DFT results

t-Hf₀.₅Zr₀.₅O₂:Ba (P42/nmc) with 3.12% Ba on the cation sublattice and 1.56% charge-compensating V_O on the O sublattice (0 GPa, Zr₁₆Hf₁₅BaO₆₃ quasirandom supercell, single configuration) was studied in HSE06 on r2SCAN+rVV10 geometries (remark: the same calculation in r2SCAN+rVV10 missed its lab check; the tetragonal cell is distorted, and is tetragonal only on average), where its relative energy with respect to the ferroelectric Pca2_1 phase equals 35.6 meV per formula unit.

Zn on Si's site in α-quartz SiO2 (P3221) (net spin 0 μB at charge 0 and 1 μB at charge -1) was studied in DD-r2SCAN (remark: a lower electronic state was found; such values missed their lab check), where its relaxation energy in charge state 0, from the equilibrium geometry of charge state -1 equals 3.59 eV and its relaxation energy in charge state -1, from the equilibrium geometry of charge state 0 equals 5.84 eV.

the fcc Cu Σ7(321)[-111] symmetric tilt GB with Cl solute (substitutional at Cu site, 4.18 solute atoms/nm²) was studied in LAK + Landauer transport (remark: the same calculation in r2SCAN missed its lab check on pure metals' clean boundaries; the solute changed the boundary's structure; may not be converged), where its increase in resistance-area product over the clean boundary equals 0.944 fΩ m², its resistance–area product (RA) equals 1.11 fΩ m², its electron reflection coefficient R (mean) equals 55.8 % and its area-normalised Landauer conductance, G/A equals 0.5044 ×10¹⁵ S/m².

Within DFT-HSE06, polar orthorhombic (Pca21) Hf0.5Zr0.5O2 with Sc on 12.5% of the cation sites and Nb on 12.5% of the cation sites (stress-free, one quasi-random Hf12Zr12Sc4Nb4O64 cell, single domain, axis 1 the long one and 3 along the polarization as counted from fluorite) (remark: not checked against measurements) is found to have an elastic modulus C44 of 89 GPa, an elastic modulus C55 of 77 GPa and an elastic modulus C66 of 120 GPa.

the gas-phase reaction LaCp2(SiMe3) → LaCp2 + SiMe3 was studied in ωB97M-V//PBE0-D3(BJ) (remark: not checked against measurements), where its reaction enthalpy for bond cleavage at 298 K equals 238.9 kJ mol⁻¹, its reaction free energy at 298 K and 1 bar equals 189 kJ mol⁻¹, its reaction free energy at 500 K and 1 bar equals 153 kJ mol⁻¹ and its reaction free energy at 700 K and 1 bar equals 117 kJ mol⁻¹.

Within r2SCAN+rVV10//rev-vdW-DF2, NH adlayer on the Al/Co-terminated CoAl(110) surface (surface cell area 0.91 nm²) (remark: not checked against measurements; the energy of spin polarization is rev-vdW-DF2's; the slab's lower magnetic state isn't used) is found to have a mean reaction energy per adsorbate for forming the adlayer from NH₃(g) and H₂(g), at 8.8 nm⁻² of -0.55 eV.

the reaction ZrCl4* → ZrCl3* + Cl* on Si-terminated ZrSi2(021) (axes c < a < b) was studied in rev-vdW-DF2 (remark: the barrier may be too low, as DFT didn't follow the whole path), where its Zr–Cl distance in the transition state, breaking bond equals 3.19 Å, its ν_imag of the transition state (magnitude, slab frozen) equals 18 1/cm, its q_ads(TS), net Bader charge equals -0.63 e and its change in forward activation energy on including zero-point energy equals -0.01 eV.

Within DFT-r2SCAN, a Ga atom (bonded to 4 O; 2.76 Å from the defect) at an O vacancy holding one H (charge -1; as H on metal; the missing O was bonded to 2 Ga and 1 Zn; nearest metals Ga at 1.8 Å, Zn at 2.0 Å, Ga at 2.4 Å, Zn at 2.5 Å and Zn at 3.1 Å) in amorphous In-Ga-Zn-O (In:Ga:Zn = 1:3:6) (remark: such values missed their lab check; a learned potential made the glass; it may ionize in a larger cell; metals trap two of the electrons, and in HSE06 such forms are almost never as stable as charge +1) is found to have a ⁷¹Ga QCC (C_Q) of -15.5 MHz and an EFG asymmetry parameter η of 0.83.

Within LAK on r2SCAN geometries, an O atom (bonded to 1 In and 3 Zn; 3.35 Å from the defect) at interstitial H (charge -1; as a hydroxyl; nearest metals Zn at 2.2 Å, Zn at 2.7 Å, In at 2.7 Å, Zn at 2.7 Å and Zn at 2.8 Å) in amorphous In-Ga-Zn-O (In:Ga:Zn = 1:1:4) (remark: such values missed their lab check; a learned potential made the glass; it may ionize in a larger cell; metals trap two of the electrons, and in HSE06 such forms are almost never as stable as charge +1) is found to have an oxygen-17 quadrupolar coupling C_Q of -1.89 MHz.

Within HSE06 (partly with r2SCAN force constants) + T-matrix and Boltzmann transport, aluminum vacancies in B3 AlSb (charge state -3, free-carrier scattering neglected, defect concentration 1 × 10²⁰ cm⁻³) (remark: the same calculation in r2SCAN missed its lab check on dopants that give free carriers; the defect's scattering is probably a little low; the change in the bonds probably reaches beyond the atoms calculated; from a small supercell, whose images affect the defect strongly; a lower structure may have been missed; this charge state may not be the stable one) is found to have a kL (T = 200 K) of 24.5 W/mK, a kL (T = 400 K) of 15.5 W/mK and a kL (T = 600 K) of 11.8 W/mK.

An ordered monolayer of the phosphonic acid C12H27O3P (R-PO(OH)2 → RPO3H* + H*, R = dodecyl, H* on a surface anion) on bare (101) surface of anatase TiO₂ (2.58 molecules per square nanometre, with 1 in the computational cell) was studied in BEEF-vdW on rev-vdW-DF2 geometries (remark: this kind of calculation missed its lab check; such changes were mostly too negative), where its work function change upon coating (vacuum level shift, no band bending) equals -1.30 eV.

Pt2 cluster on Al(111) (adsorption only, no surface reaction) was studied in r2SCAN+rVV10 (remark: this method missed its lab check), where its energy of the heaped or upright form less the flat-lying form equals 3.85 eV.

Within ωB97M-V//ωB97X-D3(BJ), the dipolar dissociation (DD) channel e + Hf(O)H₂ → H⁻ + [Hf(O)H]⁺ + e (gas phase, rearranged cation) (remark: not checked against measurements) is found to have a thermodynamic energy threshold E_thr at 0 K of 9.61 eV.

Within HSE06 on r2SCAN geometries, an O atom (bonded to 2 In, 1 Ga and 1 Zn; 3.95 Å from the defect) at interstitial H (charge -1; as H on metal; nearest metals Zn at 1.7 Å, In at 1.8 Å, In at 2.8 Å, Ga at 3.3 Å and Zn at 3.5 Å) in amorphous InGaZnO₄ generated with a cooling rate of 3 K/ps (remark: such values missed their lab check; a learned potential made the glass; usually not the lowest form at this charge) is found to have an oxygen-17 quadrupolar coupling C_Q of -3.05 MHz.

Within ωB97M-V//ωB97X-D3(BJ), gaseous Bi(NMe2) (name: (dimethylamido)bismuth) (remark: not checked against measurements; a ground state's spin is unsure; spin-contaminated) is found to have a vertical ionization potential of 7.00 eV.

Within PW6B95-D3(BJ)//ωB97X-D3(BJ), the reactant complex of the gas-phase ligand exchange AlH(CH3)2 + SiH3N(CH3)2 → AlH(N(CH3)2)(CH3) + SiH3CH3 (multiplicity = 1) (remark: not checked against measurements) is found to have a ΔH_298 with respect to the isolated reactants of -98.3 kJ mol⁻¹.

Within PBEsol + Landauer transport, interstitial F at the (101) twin boundary in C54 TiSi2 (2.49 solute atoms per nm², with a the shortest axis and c the longest) (remark: the same calculation in r2SCAN missed its lab check on pure metals' clean boundaries; may not be converged) is found to have an increase in resistance-area product over the clean boundary of 0.551 fΩ m², a resistance–area product (RA) of 1.52 fΩ m², an electron reflection coefficient R (mean) of 49.5 % and an area-normalised Landauer conductance, G/A of 0.3251 ×10¹⁵ S/m².

In_Pb in tetragonal TiPbO₃ (P4mm, no. 99) (each chemical potential set to the energy per atom of the pure element) was studied in r2SCAN with HSE06 band edges (remark: not checked against measurements), where its E_form (EF at midgap) equals 0.32 eV and its stable charge state q at midgap EF equals 1 e.

An In atom (bonded to 5 O; to 6 O without the defect; 2.26 Å from the defect) at an O vacancy (charge +2; the missing O was bonded to 3 In; nearest metals In at 2.3 Å, In at 2.4 Å, In at 2.5 Å, In at 2.8 Å and Ga at 3.7 Å) in amorphous InGaO_x (In/Ga = 3/1) was studied in LAK on r2SCAN geometries (remark: such values missed their lab check, which had only other elements; a learned potential made the glass), where its ¹¹⁵In nuclear quadrupole coupling constant (C_Q) equals 246 MHz.

an intact N₂ molecule in the interstitial space of amorphous In–Ga–Zn oxide (In/Ga/Zn = 1/1/2) (average over void-adjacent sites, EF = EC, referenced to gas-phase N₂) was studied in HSE06 (relaxed in HSE06) (remark: a learned potential made the glass; not checked against measurements; without dispersion), where its E_form, charge state 0 equals 1.13 eV.

Within ωB97M-V//ωB97X-D3(BJ), the gas-phase dissociative electron attachment e⁻ + InMe2(CH2tBu) → InMe(CH2tBu) + CH3⁻ (remark: not checked against measurements) is found to have a thermodynamic energy threshold E_thr at 0 K of 2.70 eV.

CHC adsorbed on Si-terminated TaSi2(10-12) was studied in rev-vdW-DF2, where its shortest C–Si bond length between adsorbate and surface equals 1.87 Å, its shortest C–Ta bond length between adsorbate and surface equals 2.33 Å, its intra-adsorbate C–C bond length equals 1.42 Å and its intra-adsorbate C–H bond length equals 1.10 Å.

S substituting for Si at the coincidence interface of C54 TiSi2(001) with Ru(0001) (one impurity atom per 0.79 nm², supercell of 1:3 surface unit cells, 29.9° in-plane rotation, 2% and 1.4% strain applied to ruthenium, indexed with a < b < c) was studied in DFT-r2SCAN (remark: not checked against measurements; an idealized interface, with no sites tried inside the Ru), where its E_seg at the most stable segregation site, relative to a substitutional site in bulk TiSi₂ (negative if bound) equals -0.19 eV.

The reaction H2O(g) → OH* + H* (dissociative adsorption) at neighbouring atoms of two dimers in one row (bare Ge and bare Ge) on bare silicon (001) wafer surface, 2×1 reconstructed (2.36 nm² surface cell) was studied in HSE06-D3(BJ)//r2SCAN+rVV10 (remark: r2SCAN+rVV10 missed its lab check on barriers; a state with two lone dangling bonds may have a lower, spin-polarized form), where its ΔE‡ measured from the infinitely separated reactants equals 0.34 eV and its reverse activation barrier Ea(rev) equals 1.32 eV.

wurtzite AlN with B on 4.17% of the cation sites ((0001) film at +2% biaxial strain, one quasi-random Al46B2N48 cell, single domain) was studied in DFT-r2SCAN (remark: not checked against measurements), where its elastic modulus C11 equals 373 GPa, its elastic modulus C12 equals 110 GPa, its elastic modulus C13 equals 105 GPa, its elastic modulus C33 equals 333 GPa and its elastic modulus C44 equals 131 GPa.

An In atom (bonded to 6 O; 2.74 Å from the defect) at interstitial H (charge -1; as a hydroxyl; nearest metals In at 2.6 Å, In at 2.7 Å, In at 2.9 Å, In at 2.9 Å and Ga at 3.2 Å) in amorphous In-Ga-Zn-O (In:Ga:Zn = 3:2:1) was studied in LAK on r2SCAN geometries (remark: such values missed their lab check, which had only other elements; a learned potential made the glass; it may ionize in a larger cell; metals trap two of the electrons, and in HSE06 such forms are almost never as stable as charge +1; the sign means little, as η is near 1), where its ¹¹⁵In nuclear quadrupole coupling constant (C_Q) equals 81 MHz.

the PtSe₂ (top)/ZrS₂ (bottom) bilayer with antiparallel alignment and AbC BaC stacking (stacking written from the bottom layer up, anion sites capitalized, lattice mismatch fully accommodated by strain) was studied in HSE06 on r2SCAN+rVV10 geometries (remark: not checked against measurements), where its VB edge position at Γ relative to E_vac on the upper side equals -6.087 eV, its VBM weight on layer 1 from the bottom equals 0.00 %, its VBM weight on layer 2 from the bottom equals 100 %, its E_CBM at M w.r.t. the vacuum above the top surface equals -5.198 eV, its layer 1 character of the conduction-band minimum (bottom layer = 1) equals 99 % and its layer 2 character of the conduction-band minimum (bottom layer = 1) equals 1 %.

Within LAK on r2SCAN geometries, C2/m β-Ga₂O₃ with 2.5% Hf substitution on the Ga sublattice (9.5×10²⁰ dopants/cm³) (neutral impurity under periodic boundary conditions, site surrounded by 6 O, cell held at the undoped r2SCAN lattice, without spin-orbit coupling) (remark: the same calculation in HSE06 missed its lab check) is found to have a Fermi level relative to the valence band maximum of 4.319 eV, an increase in the optical gap ΔEg,opt of 1.077 eV, an optical effective mass of electrons m*_opt of 0.434 m0 and an unscreened plasma energy ħω_p of 1.74 eV.

the reactant complex of the gas-phase reaction Si(OCH3)3(CH2CH2CH3) + Si(OH)3(Si(OH)3) → Si(OCH3)2(Si(OH)3)(CH2CH2CH3) + Si(OH)3(OCH3) (singlet; second reactant: a molecular model of an oxygen vacancy, which is an Si-Si bond; surface modeled: silica) was studied in PW6B95-D3(BJ)//ωB97X-D3(BJ) (remark: not checked against measurements), where its ΔH_298 with respect to the isolated reactants equals -49.8 kJ mol⁻¹.

Within DFT (LDA), (Mg, Ta)-codoped w-AlN with Mg on 8.33% and Ta on 4.17% of cation sites (0 GPa, Al₄₂Mg₄Ta₂N₄₈ quasirandom supercell, single configuration) is found to have a c-axis longitudinal acoustic velocity with piezoelectric stiffening of 9.69 km/s.

monoclinic (P21/c) ZrO₂ where Y and Ti occupy 12.5% and 6.25% of the cation sites and compensating vacancies occupy 3.12% of the O sites (0 GPa, Zr₂₆Y₄Ti₂O₆₂ quasirandom supercell, single configuration) was studied in r2SCAN+rVV10, where its calculated density equals 5.605 g/cm³ and its effective polar phonon frequency equals 330 1/cm.

the reaction Ru(acac)2(CO)2(g) + SiH3N(CH3)2(g) → RuSi(s) + 4/5 CH2CCCCH2(g) + CH3NCH2(g) + 2 CH3CHO(g) + 4 CO(g) + 17/5 H2(g) (acac: acetylacetonate) was studied in optB88-vdW//rev-vdW-DF2 (remark: this method missed its lab check, putting depositions too far uphill), where its electronic contribution to the reaction energy equals 9.26 eV, its Gibbs reaction energy at 200 °C, all gases at 1 bar each equals 1.60 eV, its Gibbs reaction energy at 300 °C, all gases at 1 bar each equals 0.24 eV and its Gibbs reaction energy at 400 °C, all gases at 1 bar each equals -1.13 eV.